Calculated properties

| Formula | Space group | Case | Method | Remark | Result | experiment |
|---|---|---|---|---|---|---|
| CaI$_2$ | - | 2D sheet, on the lattice of PbI2 | HSE06@PBE | - | conduction band minimum below the vacuum level 2.13 eV | - |
| ordered Zr$_{0.5}$Ti$_{0.5}$O$_2$ | Pmma, orthorhombic | +1.5% uniaxial strain along [010] | DFT (PBEsol) | - | lattice parameter a 3.886 angstrom; unit-cell parameter b 3.938 angstrom; lattice constant c 10.06 angstrom; ρ 4.380 g/cm³; avg. NN distance r$_{NN}$ 1.987 angstrom; minimum distance from Zr to its nearest neighbors 2.033 angstrom | unstrained Zr0.5Ti0.5O2 (orthorhombic, Pbcn): density = 5.15 g/cm³ (theoretical density from unit cell) |
| ordered AlSb$_{0.5}$As$_{0.5}$ | R3m, rhombohedral | - | DFT (PBEsol) | - | formation energy from the elements -0.24 eV/atom | - |
| CaV$_2$P$_4$O$_{14}$ | P$\bar{1}$, triclinic | - | r2SCAN meta-GGA | - | maximum local spin moment 1.880 μB | - |
| Fe$_2$CoPd | Pmmm, orthorhombic | - | DFT (PBEsol) | - | ρ 9.535 g/cm³; avg. NN distance r$_{NN}$ 2.485 angstrom; lattice parameter a 2.655 angstrom; unit-cell parameter b 3.418 angstrom; lattice constant c 5.316 angstrom; average nearest-neighbor distance at the 12-coordinate Pd site 2.620 angstrom | - |
| CoNi$_4$Si$_{10}$ | R$\bar{3}$m, rhombohedral | - | DFT (PBE) | - | formation energy from the elements -0.39 eV/atom | - |
| LiVP$_3$O$_{10}$H | C2, monoclinic | - | revPBE | - | maximum local spin moment 1.797 μB | - |
| ZrNbO$_4$ | R$\bar{3}$m, rhombohedral | -1.5% uniaxial strain along [11-20] | PET-OMat-S (machine-learned potential) | - | E$_{strain}$ 2.024 meV atom⁻¹; uniaxial tensile stress (negative in compression) -4.014 GPa | - |
| FeBiCl | Pmn2$_1$, orthorhombic | - | SevenNet-0 (machine-learned potential) | doubtful: it relaxed to a cell whose proportions differ from the given one's by over 8%; without LO-TO splitting | top zone-centre optical mode 243 cm⁻¹ | - |
| MgPb3O4 | I4mm | - | DFT-LDA | doubtful: it includes the strain energy of another functional's geometry | formation energy from the elements -1.57 eV/atom | - |
| LiBeAs | P4/nmm, tetragonal | -2% uniaxial strain along [100] | DFT (PBE) | - | hole effective mass m$_h$* harmonically averaged over directions 0.285 m_e | - |
| ordered In$_{1.5}$Ga$_{0.5}$O$_3$ | R3, rhombohedral | - | HSE06@PBE | - | theoretical lowest direct bandgap 2.713 eV | - |
| ordered Si$_{0.5}$Ge$_{0.5}$ | P$\bar{6}$m2, hexagonal | - | GW (G0W0 from PBE) | - | theoretical energy band gap 0.83 eV | Si0.5Ge0.5 (alloy, amorphous): optical gap = 1.45 eV (film, hydrogenated a-Si,Ge:H, about 50 at.% Ge, glow discharge, Tauc plot) |
| PdAu | R$\bar{3}$m, rhombohedral | +0.75% biaxial strain in the (10-10) plane | PET-MAD-S 1.6 (machine-learned potential) | - | E$_{strain}$ 0.761 meV atom⁻¹; direction-averaged in-plane stress σ$_{ip}$ (positive for tension) 0.969 GPa | - |
| ordered Mg$_{0.75}$Zn$_{0.25}$Se | Pm$\bar{3}$m, cubic | - | SevenNet-0 (machine-learned potential) | - | V/N 20.7 Å³/atom | - |
| Sb$_3$TeSe$_2$ | P$\bar{3}$m1, trigonal | on the lattice of Bi3TeSe2 | PBE+D3(BJ) | - | avg. NN distance r$_{NN}$ 2.933 angstrom; average nearest-neighbor distance at the 6-coordinate Sb site 3.084 angstrom | - |
| RbI3 | I4/mmm | - | MACE-MPA-0 (machine-learned potential) | - | formation energy from the elements -0.81 eV/atom | RbI3 (Pnma): formation enthalpy = -82.8 kcal/mol (298 K) |
| AuNi$_6$Al | P4/mmm, tetragonal | - | PET-OMat-S (machine-learned potential) | - | isotropic shear modulus μ (Hill approximation) 70.45 GPa; Young's modulus (Voigt–Reuss–Hill average) 187.3 GPa; second-order elastic constant C$_{11}$ 234.3 GPa; second-order elastic constant C$_{12}$ 161.7 GPa; second-order elastic constant C$_{13}$ 155.5 GPa; second-order elastic constant C$_{33}$ 235.1 GPa | - |
| ScTaAl$_2$ | Pmn2$_1$, orthorhombic | - | PET-OMat-S (machine-learned potential) | - | maximum zone-centre phonon frequency ω$_{max}$ of the modelled cell 401.9 cm⁻¹ | - |
| ZrTiNbN$_3$ | P3m1, trigonal | - | MACE-MPA-0 (machine-learned potential) | - | second-order elastic constant C$_{44}$ 155.0 GPa | - |
| wurtzite InN | P63mc | +1.2% biaxial strain in the (0001) plane | DFT (PBE) | - | (0001) out-of-plane strain -0.882 % | - |
| Sr$_2$Ca$_2$Bi$_2$O | Imm2, orthorhombic | - | DFT (PBEsol) | - | B$_0$ 39 GPa | - |
| BiSb$_5$S$_9$ | - | 2D sheet | PBE0@PBE | - | E$_{vac}$ − E$_{VBM}$ 6.52 eV | - |
| Hg4SSe2Te | P3m1 | - | MACE-MPA-0 (machine-learned potential) | - | V/N 31.5 Å³/atom | - |